DFT results

Task: estimate the HSEsol+SOC result for neutral antisite In on the Al sublattice (next to 10 Al and 2 In) in InAl8 [I4/mmm, #139] (27 atoms/cell) (remark: doubtful).
Answer: DOS near E_F (about ±0.4 eV) 0.394 states/eV per atom

Task: estimate the r²SCAN+SOC result for the (110) surface of HfZrMoZn [P4mm] (11.9 Å film).
Answer: DOS near E_F (about ±0.2 eV) 0.961 states/eV per atom

Q: What does GGA-PBEsol give for a (110)-oriented Co2Pd2Ni surface [I4mm, #107] (3.7 Å thick film)?
A: The DOS near E_F (about ±0.2 eV) is 1.326 states/eV per atom, the spin polarization near the Fermi level is -65.62 % and the largest atomic spin magnetic moment is 1.984 μB.

Q: What does HSE give for a (110)-oriented Cs2LiFeCl6 surface [Fm-3m, #225] (7.1 Å thick film) (remark: not the ground state)?
A: The average nearest-neighbor distance is 2.557 Å, the distance between the top and bottom atomic planes of the slab is 6.867 Å and the min. internuclear distance is 2.248 Å.

Q: What does r²SCAN+D4+SOC give for Ba2HgSbBi [Cmc21, #36] (remark: doubtful: it includes the strain energy of another functional's geometry)?
A: The ΔH_f is -0.97 eV per atom.

Q: What does GGA-PBEsol give for the (11-20) surface of BaYPt2P2 [P-3m1] (10.3 Å film)?
A: The workfunction is 3.63 eV.

Q: What does r²SCAN give for Pt3Pd3S11Cl [Cm] (close pair) (remark: doubtful: it includes the strain energy of another functional's geometry)?
A: The energy change ΔE on forming the pair from isolated defects is 0.158 eV.

Task: estimate the HSE result for In2Ga2BAs5 [I-4m2].
Answer: calculated energy band gap 0.60 eV

Q: What does BEEF-vdW give for PrCoGe [P4/nmm, #129] (remark: doubtful)?
A: The DOS near E_F (about ±0.2 eV) is 1.806 states/eV per atom, the spin polarization near the Fermi level is 55.49 % and the largest atomic spin magnetic moment is 2.062 μB.

Q: What does HSE give for the (100) surface of CsPbI3 [Cmcm] (9.4 Å film)?
A: The calculated energy band gap is 2.96 eV.

Task: estimate the Stillinger-Weber (force field) result for ordered CdTe0.125Se0.5S0.375 [Cm, #8].
Answer: VRH shear modulus G 32.49 GPa, Young's modulus (Voigt–Reuss–Hill average) 81.37 GPa, ω_max(Γ) of the simulation cell 354.8 1/cm, mixing energy relative to Cd2SeS and Cd2TeSe in the Pmc21 structure 12.81 meV per atom, Poisson's ratio (Voigt–Reuss–Hill average) 0.252 and polycrystalline longitudinal elastic wave velocity v_l 4.234 km/s

Task: estimate the DFT-LDA result for the (101) facet of iron diindium tetraselenide (FeIn2Se4) [I-42m, #121] (15.4 Å thick film) (remark: doubtful: it includes the strain energy of another functional's geometry).
Answer: γ_surf 0.57 J m-2

Q: What does PBEsol+DMFT give for a (10-10)-oriented CoAl5 surface [P-3m1, #164] (9.7 Å thick film)?
A: The largest persistent d-electron local moment in the paramagnet is 0.530 μB, the maximum instantaneous local moment of a d shell is 1.469 μB and the m*/m_band is 1.429.

Q: What does HSE give for P substituting for Se (site 1 of 2) in Cd5SSe2Te2 [Cm] (1 in 6)?
A: The calculated maximum gap around the Fermi energy is 1.261 eV and the calculated energy separation between the highest filled and lowest empty states is 0.000 eV.

Q: What does r²SCAN give for Al substituting for Nb in L12 NbRu3 [Pm-3m] (1 in 8)?
A: The DOS near E_F (about ±0.4 eV) is 1.075 states/eV per atom.

Q: What does HSE give for the (010) surface of Ag2MnCr2S6 [C2/m] (10.2 Å film)?
A: The E_vac − E_VBM is 5.79 eV.